With PBEsol ΔSCF on r²SCAN+rVV10 geometries, we obtain for a surface Ta atom (bonded to H and 10 Ta, and to Si of the adsorbate; level with the adsorbate-free surface's top heavy atom; one of 2 alike) beside the adsorbed product of the step SiH3* → SiH2* + H* (earlier: SiH4 dissociates at its bond to H) on adsorbate-free Ta(110) (coverage 0.81 per nm²) (remark: its lab check passed, but had no case like this; the product may have lower forms) a Ta 4f7/2 BE (vs. E$_F$, one-point calibration to experiment) of 21.78 eV and a tantalum 4f7/2 core-electron binding energy shift (ΔCEBE) from the same level in the substrate of 0.22 eV.